{"formula": "Pb2ZnO2Cl2", "sg": "C2/m, monoclinic", "xc": "rev-vdW-DF2", "hole mass (harmonic mean over directions) [m_e]": 1.064}
{"formula": "HfMn2Sb2", "sg": "I4/mmm", "xc": "r2SCAN+SOC", "density of states within about 0.2 eV of the Fermi level [states/eV per atom]": 0.530, "largest spin moment on one atom [μB]": 3.583, "largest orbital moment on one atom, in size [μB]": 0.031}